formula & space group & system & method & remark & result \\
\hline
clean AlN(10-10) surface & - & O atom (in ClMoO2; bonded to Mo, and to Al of the surface) of reacted MoO2Cl2 (split into ClMoO2 (on Al and N) and Cl (on Al)), coverage 1.08 × 10¹⁴ cm⁻² & r2SCAN ΔSCF on r2SCAN+rVV10 geometries & not checked against measurements; other products may be lower & O 1s binding energy shift relative to O bonded to Mo in gas-phase MoO$_{2}$Cl$_{2}$ -3.19 eV; initial-state part of BE(O 1s) − BE(1s of Mo-bonded O in MoO$_{2}$Cl$_{2}$ gas) -1.92 eV; O 1s core-level shift minus its initial-state part, relative to O bonded to Mo in gas-phase MoO$_{2}$Cl$_{2}$ -1.27 eV \\
am-InGaZnO$_{4}$ & - & O atom (of a hydroxyl; neighbours Zn at 2.04 Å (which has 4 O), In at 2.29 Å (6 O), In at 2.45 Å (6 O); H at 0.986 Å; 0.99 Å from the defect) at interstitial H (charge -1; as a hydroxyl; nearest metals Zn at 2.4 Å, Ga at 2.7 Å, In at 2.8 Å, In at 2.9 Å and Zn at 3.3 Å) & HSE06 ΔSCF on r2SCAN geometries & a learned potential made the glass; metals trap two of the electrons, and in HSE06 such forms are almost never as stable as charge +1; includes a lasting rearrangement of the glass; without the cell's charged background, about 0.2 eV higher per unit of positive charge & ΔBE(O 1s) relative to the O mean in the defect-free film 0.78 eV \\
SiO$_{2}$/Si(111) interface & - & O atom (bonded to 2 Si at 1.62 to 1.64 Å with an angle of 140°; 2.6 Å from the defect's centre; 5.1 Å into the amorphous SiO2 from the interface) at an O vacancy (charge 0; 5.6 Å into the amorphous SiO2 from the interface) in a stack & HSE06 ΔSCF & atoms' shifts narrowly missed their lab check; one small model of the interface & change in the same atom's O 1s binding energy on introducing the defect -0.33 eV \\
amorphous Al2O3 between Ru(0001) electrodes & - & O atom (bonded to 2 Al at 1.76 to 1.79 Å and 1 Ru at 2.12 Å; 2.2 Å into the amorphous Al2O3 from the electrode's outer plane) in a stack & LAK ΔSCF on r2SCAN geometries & atoms' shifts narrowly missed their lab check; one small model of the interface; the stack has a lower, rebuilt form; the shift's zero is unsure by a few tenths of an eV & O 1s peak shift toward higher binding energy from the average position in a-Al$_{2}$O$_{3}$ at 3 to 5.5 Å from the metal surface -1.34 eV \\
clean Si(100)-p(2×2) surface with asymmetric dimers & - & O atom (bonded to C) of intact adsorbed CO, coverage 0.85 × 10¹⁴ cm⁻² & r2SCAN ΔSCF on r2SCAN+rVV10 geometries & not checked against measurements; less sure, as electrons probably drifted into a level that the hole pulls down & O 1s binding energy shift relative to O bonded to C in gas-phase CO -4.09 eV; O 1s core-level shift minus its initial-state part, relative to O bonded to C in gas-phase CO -5.08 eV \\
amorphous In-Ga-Zn-O (In:Ga:Zn = 1:4:1) & - & O atom (neighbours Ga at 1.83 Å (which has 4 O), Ga at 1.92 Å (5 O), Ga at 1.98 Å (5 O)), pristine structure from quench run 1 & r2SCAN ΔSCF & not checked against measurements; a learned potential made the glass & ΔBE(O 1s) relative to the O mean in the defect-free film -0.27 eV \\
amorphous In-Ga-Zn-O (In:Ga:Zn = 1:3:2) & - & O atom (of a hydroxyl; neighbours Zn at 1.94 Å (which has 4 O), Zn at 1.98 Å (4 O), Zn at 2.16 Å (4 O); H at 0.998 Å; 1.0 Å from the defect) at interstitial H (charge +1; as a hydroxyl; nearest metals Zn at 2.2 Å, Zn at 2.4 Å, Ga at 2.4 Å, Zn at 2.5 Å and Zn at 2.5 Å) & HSE06 ΔSCF on r2SCAN geometries & a learned potential made the glass; without the cell's charged background, about 0.2 eV higher per unit of positive charge & ΔBE(O 1s) relative to the O mean in the defect-free film 1.05 eV \\
monoclinic HfO2 & P21/c & Mo on Hf's site, charge +2, atom: O with 1 Mo at 1.85 Å and 2 Hf at 2.21 to 2.28 Å, 1.8 Å from the defect & r2SCAN ΔSCF & such values missed their lab check & O 1s BE shift referenced to the same crystallographic site in the pristine host 1.37 eV; O 1s core-level binding energy shift relative to the average over O sites in the perfect crystal 1.12 eV; O 1s BE shift due to initial-state effects, relative to the same lattice site in the pristine bulk 2.00 eV; final-state contribution to the O 1s core-level shift relative to the same site in the perfect crystal -0.63 eV \\
amorphous In-Ga-Zn-O (In:Ga:Zn = 2:3:1) & - & O atom (neighbours Ga at 1.90 Å (which has 4 O), Ga at 1.93 Å (5 O), Ga at 1.94 Å (5 O), Ga at 2.31 Å (4 O); 2.61 Å from the defect) at interstitial H (charge -1; as H on metal; nearest metals Ga at 1.6 Å, Zn at 1.7 Å, Ga at 2.5 Å, Ga at 3.0 Å and In at 3.0 Å) & HSE06 ΔSCF on r2SCAN geometries & not checked against measurements; a learned potential made the glass; usually not the lowest form at this charge; includes a lasting rearrangement of the glass; without the cell's charged background, about 0.2 eV higher per unit of positive charge & ΔBE(O 1s) relative to the O mean in the defect-free film 0.18 eV \\
amorphous HfO$_{2}$/amorphous SiO$_{2}$ heterostructure & - & O atom (bonded to 3 Hf at 1.99 to 2.07 Å; 3.7 Å from the defect's centre; 3.3 Å into the amorphous HfO2 from the interface) at an O vacancy (charge 0; 5.5 Å into the amorphous HfO2 from the interface) in a stack & r2SCAN ΔSCF on HSE06 geometries & atoms' shifts narrowly missed their lab check; one small model of the interface & core-level shift (CLS) of O 1s from its mean binding energy inside the pristine (defect-free) amorphous HfO$_{2}$ -0.39 eV \\
am-Ga$_{2}$O$_{3}$ & - & O atom (of a hydroxyl; neighbours Ga at 1.86 Å (which has 5 O), Ga at 1.95 Å (5 O); H at 0.970 Å; 0.97 Å from the defect) at interstitial H (charge +1; as a hydroxyl; nearest metals Ga at 2.3 Å, Ga at 2.3 Å, Ga at 2.8 Å, Ga at 2.8 Å and Ga at 3.2 Å) & LAK ΔSCF on r2SCAN geometries & a learned potential made the glass; without the cell's charged background, about 0.2 eV higher per unit of positive charge & ΔBE(O 1s) relative to the O mean in the defect-free film 2.01 eV \\
amorphous In-Ga-Zn-O (In:Ga:Zn = 3:1:2) & - & O atom (neighbours Zn at 1.98 Å (which has 4 O), Zn at 2.08 Å (4 O), In at 2.14 Å (6 O), In at 2.16 Å (6 O)), pristine structure from quench run 6 & HSE06 ΔSCF on r2SCAN geometries & not checked against measurements; a learned potential made the glass & ΔBE(O 1s) relative to the O mean in the defect-free film -0.09 eV \\
Ga-Zn-O in the amorphous phase (Ga:Zn at. ratio 1:1) & - & O atom (of those within 4 Å) whose 1s level changes most at an O vacancy (charge +2) & LAK ΔSCF on r2SCAN geometries & not checked against measurements; a learned potential made the glass; without the cell's charged background, about 0.2 eV higher per unit of positive charge; some sites include a lasting rearrangement of the glass & O 1s BE shift vs. the defect-free film's O mean (average of 8 sites) 0.61 eV; ΔBE(O 1s) relative to the O mean in the defect-free film (min of 8 sites) -1.04 eV; O 1s core-level shift (CLS) from the mean O 1s BE of the defect-free film, maximum across 8 sites 1.36 eV \\
SiO2 on the polar faces of 4H-SiC (model 4) & - & added O atom (bonded to 1 H at 0.96 Å and 1 C at 1.40 Å with an angle of 110°; 0.5 Å into the amorphous SiO2 from the interface at the Si face (0001) of 4H-SiC) at a C dangling bond (backed by three C, a C on a Si site of the top layer) with added OH (charge 0; 0.2 Å into the amorphous SiO2 from the interface at the Si face (0001) of 4H-SiC) in a stack & HSE06 ΔSCF & atoms' shifts narrowly missed their lab check; one small model of the interface & core-level shift (CLS) of O 1s from its mean binding energy inside the pristine (defect-free) amorphous SiO$_{2}$ -0.37 eV \\
amorphous HfO2 between TiN(001) electrodes with 5.2 more O per nm² & - & O atom (bonded to 1 Si at 1.66 Å and 2 Hf at 2.09 to 2.17 Å; bonded to the added Si; 3.9 Å into the amorphous HfO2 from the electrode's outer plane) at Si on Hf's site (3.1 Å into the amorphous HfO2 from the electrode's outer plane) in a stack & LAK ΔSCF on r2SCAN geometries & atoms' shifts narrowly missed their lab check; one small model of the interface; the stack has a lower, rebuilt form; the shift's zero is unsure by a few tenths of an eV & O 1s core-level shift relative to the mean binding energy 3 to 5.5 Å from the metal in defect-free amorphous HfO$_{2}$ 0.37 eV \\
α-cristobalite SiO$_{2}$(101) surface with 4.9 single silanol groups per nm² & - & O atom (in H5HfO3Si; bonded to Si and Hf) of the adsorbed product of the step Hf-O-H* + SiH3(NiPr2) → Hf-O-SiH3* + HNiPr2 (earlier: HfCl4 binds at O-H and loses Cl as HCl, then H2O replaces the grafted group's Cl with OH, releasing HCl (three times)), coverage 0.61 × 10¹⁴ cm⁻² & PBEsol ΔSCF on r2SCAN+rVV10 geometries & not checked against measurements; the product may have lower forms & O 1s chemical shift referenced to the oxygen atom bonded to 2 H in the free H$_{2}$O molecule -2.69 eV \\
OH-terminated amorphous Al$_{2}$O$_{3}$ (7.2 OH nm⁻²) & - & O atom (in a molecule with no bond to the surface; bonded to C; accepting an H bond from O) of intact adsorbed CF3COOH, coverage 0.90 × 10¹⁴ cm⁻² & PBEsol ΔSCF on r2SCAN+rVV10 geometries & not checked against measurements; one small patch, and a learned potential made the glass; the surface is metastable, as it has a lower form; at best metastable, as a reacted form is lower & O 1s binding energy shift relative to O bonded to C in gas-phase CF$_{3}$COOH -1.76 eV \\
In-Zn-O in the amorphous phase (In:Zn at. ratio 2:1) & - & O atom (of a hydroxyl; neighbours In at 2.17 Å (which has 5 O), In at 2.19 Å (6 O); H at 0.991 Å; 0.99 Å from the defect) at interstitial H (charge +1; as a hydroxyl; nearest metals In at 2.4 Å, In at 2.7 Å, In at 2.8 Å, In at 2.9 Å and In at 3.3 Å) & r2SCAN ΔSCF & a learned potential made the glass; without the cell's charged background, about 0.2 eV higher per unit of positive charge & ΔBE(O 1s) relative to the O mean in the defect-free film 0.94 eV \\
In-Zn-O in the amorphous phase (In:Zn at. ratio 1:1) & - & O atom (of a hydroxyl; neighbours Zn at 2.08 Å (which has 4 O), Zn at 2.08 Å (4 O), Zn at 2.23 Å (4 O); H at 0.971 Å; 0.97 Å from the defect) at interstitial H (charge +1; as a hydroxyl; nearest metals Zn at 2.5 Å, Zn at 2.6 Å, Zn at 2.6 Å, Zn at 2.7 Å and Zn at 2.7 Å) & HSE06 ΔSCF on r2SCAN geometries & a learned potential made the glass; the structure isn't a minimum in HSE06; includes a lasting rearrangement of the glass; without the cell's charged background, about 0.2 eV higher per unit of positive charge & ΔBE(O 1s) relative to the O mean in the defect-free film 2.04 eV \\
Pt(111)/amorphous HfO$_{2}$/Pt(111) stack & - & O atom (bonded to 3 Hf at 2.08 to 2.53 Å and 1 Pt at 2.12 Å; 2.2 Å into the amorphous HfO2 from the electrode's outer plane) in a stack & PBEsol ΔSCF on r2SCAN geometries & atoms' shifts narrowly missed their lab check; one small model of the interface; the stack has a lower, rebuilt form; the shift's zero is unsure by a few tenths of an eV & O 1s peak shift toward higher binding energy from the average position in a-HfO$_{2}$ at 3 to 5.5 Å from the metal surface -0.20 eV; initial-state O 1s binding-energy shift, referenced to the average in the a-HfO$_{2}$ at 3–5.5 Å from the metal 0.62 eV; final-state contribution to the O 1s core-level shift relative to the mean line in amorphous HfO$_{2}$ 3 to 5.5 Å from the metal -0.82 eV \\
α-quartz germanium(IV) oxide & No. 152 & $\mathrm{V_{Ge}}$ center, charge -2, atom: O with 2 Ge at 1.75 to 1.91 Å, part of the defect & HSE06 ΔSCF on r2SCAN geometries & such values missed their lab check & ΔE$_{B}$(O 1s) relative to the perfect crystal -2.60 eV \\
clean Ge(100)-p(2×2) surface with asymmetric dimers & - & O atom (bonded to H and C, and to Ge of the surface) of intact adsorbed iPrOH, coverage 0.78 × 10¹⁴ cm⁻² & r2SCAN ΔSCF on r2SCAN+rVV10 geometries & not checked against measurements & core-level O 1s binding-energy shift (relative to O bonded to H and C in gaseous iPrOH) -0.10 eV; initial-state part of the O 1s shift (relative to O bonded to H and C in gaseous iPrOH) 2.78 eV; final-state (screening) part of the O 1s shift (relative to O bonded to H and C in gaseous iPrOH) -2.88 eV \\
amorphous In-Ga-Zn-O (In:Ga:Zn = 5:1:3) & - & O atom (of a hydroxyl; neighbours In at 2.21 Å (which has 6 O), In at 2.33 Å (6 O), In at 2.44 Å (5 O); H at 1.005 Å; 1.01 Å from the defect) at interstitial H (charge +1; as a hydroxyl; nearest metals In at 2.5 Å, In at 2.6 Å, In at 2.7 Å, In at 2.7 Å and In at 3.0 Å) & LAK ΔSCF on r2SCAN geometries & a learned potential made the glass; without the cell's charged background, about 0.2 eV higher per unit of positive charge & ΔBE(O 1s) relative to the O mean in the defect-free film 1.71 eV \\
(0001) face of ruthenium with 25% of its hcp hollows filled by oxygen in a 2×2 superstructure & - & O atom (bonded to 2 H, and to Ru of the surface) of intact adsorbed H2O, coverage 0.99 × 10¹⁴ cm⁻² & PBEsol ΔSCF on r2SCAN+rVV10 geometries & not checked against measurements & work-function-corrected O 1s binding energy shift vs. O with 2 bonded H neighbours in H$_{2}$O vapour (Φ of the adsorbate-free surface added) -1.06 eV \\
amorphous In-Ga-Zn-O (In:Ga:Zn = 4:2:3) & - & O atom (of a hydroxyl; neighbours Zn at 1.96 Å (which has 3 O), In at 2.08 Å (6 O); H at 0.970 Å; 0.97 Å from the defect) at an O vacancy holding two H (charge +2; as one H on metal and a hydroxyl; the missing O was bonded to 3 In and 1 Zn; nearest metals In at 2.0 Å, Zn at 2.1 Å, In at 2.3 Å, In at 2.7 Å and Ga at 3.1 Å) & r2SCAN ΔSCF & a learned potential made the glass; without the cell's charged background, about 0.2 eV higher per unit of positive charge & ΔBE(O 1s) relative to the O mean in the defect-free film 1.21 eV \\
bixbyite In2O3 & Ia-3 & Ga on In's site next to a vacancy of O, charge +2, on the In site with 6 O at 2.13 to 2.23 Å, atom: O with 1 Ga at 1.96 Å and 3 In at 2.14 to 2.41 Å, 2.0 Å from the defect & PBEsol ΔSCF on r2SCAN geometries & such values missed their lab check & ΔE$_{B}$(O 1s) relative to the perfect crystal 1.00 eV \\
SiO2 on the polar faces of GaN & - & O atom (bonded to 1 H at 0.97 Å and 2 Si at 1.78 Å; 1.9 Å from the defect's centre; 2.8 Å into the amorphous SiO2 from the interface at the Ga face (0001) of GaN) at a Ga dangling bond (backed by three N) with added H (charge +2; 1.1 Å into the amorphous SiO2 from the interface at the Ga face (0001) of GaN) in a stack & PBEsol ΔSCF on HSE06 geometries & atoms' shifts narrowly missed their lab check; one small model of the interface; the passivant doesn't stay bonded at the defect; a bond of the stack has broken; the defect has rebonded away from its first site & core-level shift (CLS) of O 1s from its mean binding energy inside the pristine (defect-free) amorphous SiO$_{2}$ 3.70 eV; initial-state part of ΔE$_{B}$(O 1s) w.r.t. the mean E$_{B}$ of interior sites in amorphous SiO$_{2}$ with the defect absent 3.64 eV; final-state contribution to the O 1s core-level shift relative to the mean line inside defect-free amorphous SiO$_{2}$ 0.06 eV \\
(111) surface of iridium with 25% of its fcc hollows occupied by oxygen in a 2×2 superstructure & - & O atom (bonded to 3 Ir of the surface) of adsorbed atomic O, coverage 0.98 × 10¹⁴ cm⁻² & r2SCAN ΔSCF on r2SCAN+rVV10 geometries & not checked against measurements & work-function-corrected O 1s binding energy shift vs. O with 2 bonded H neighbours in H$_{2}$O vapour (Φ of the adsorbate-free surface added) -4.11 eV; O 1s binding-energy shift excluding final-state relaxation, with the pre-adsorption surface work function added (reference: O bonded to 2 H in gas-phase H$_{2}$O) 2.58 eV; screening contribution ΔE$_{scr}$ to the O 1s XPS shift from O with 2 H nearest neighbours in H$_{2}$O vapour, after adding the surface's pre-adsorption work function -6.69 eV \\
Mo(110) surface with a 1/2 ML (2×1) oxygen overlayer in threefold sites & - & O atom (bonded to C, and to 2 Mo of the surface; O-C 1.29 Å, O-surface Mo 2.20 to 2.21 Å) of intact adsorbed Mo(CO)6, coverage 0.89 × 10¹⁴ cm⁻² & r2SCAN ΔSCF on r2SCAN+rVV10 geometries & not checked against measurements; at best metastable, as a reacted form is lower & shift in oxygen 1s binding energy, referred to the vacuum level by adding the adsorbate-free surface's work function, from that of oxygen bonded to carbon in molybdenum hexacarbonyl vapor -3.06 eV; initial-state part of the O 1s shift (relative to O bonded to C in gaseous hexacarbonylmolybdenum, after adding the adsorbate-free surface's work function) -0.06 eV; final-state (screening) part of the O 1s shift (relative to O bonded to C in gaseous hexacarbonylmolybdenum, after adding the adsorbate-free surface's work function) -3.00 eV \\
amorphous In-Ga-Zn-O (In:Ga:Zn = 1:2:1) & - & O atom (neighbours Ga at 1.86 Å (which has 4 O), Zn at 1.99 Å (4 O), In at 2.24 Å (5 O)), pristine structure from quench run 3 & HSE06 ΔSCF on r2SCAN geometries & not checked against measurements; a learned potential made the glass & ΔBE(O 1s) relative to the O mean in the defect-free film 0.07 eV \\
TaN(001)/a-Al$_{2}$O$_{3}$/TaN(001) (+4.8 O/nm²) & - & O atom (bonded to 4 Al at 1.82 to 1.96 Å; 4.3 Å into the amorphous Al2O3 from the electrode's outer plane) in a stack & LAK ΔSCF on r2SCAN geometries & atoms' shifts narrowly missed their lab check; one small model of the interface; the stack has a lower, rebuilt form; the shift's zero is unsure by a few tenths of an eV & O 1s peak shift toward higher binding energy from the average position in a-Al$_{2}$O$_{3}$ at 3 to 5.5 Å from the metal surface -0.11 eV \\
monoclinic ordered Hf$_{0.5}$Zr$_{0.5}$O$_{2}$ & No. 7 & $\mathrm{O_{i}}$-$\mathrm{H_{i}}$ complex, polar orthorhombic phase, Hf and Zr in alternate (001) planes, charge +1, on the O site with 2 Zr at 2.04 to 2.16 Å and 1 Hf at 2.13 Å, atom: O with 1 H at 0.97 Å, 2 Hf at 2.16 to 2.23 Å, 1 Zr at 2.39 Å and 1 O at 2.43 Å, 1.0 Å from the defect & r2SCAN ΔSCF & such values missed their lab check & O 1s BE shift referenced to the same crystallographic site in the pristine host 2.54 eV; O 1s core-level binding energy shift relative to the average over O sites in the perfect crystal 2.32 eV; O 1s BE shift due to initial-state effects, relative to the same lattice site in the pristine bulk 1.83 eV; final-state contribution to the O 1s core-level shift relative to the same site in the perfect crystal 0.71 eV \\